Calculated properties

LDA run on epsilon-FeSi-type NiSi (remark: doubtful: it includes the strain energy of another functional's geometry) finished: ΔE relative to Pnma = 105.9 meV atom⁻¹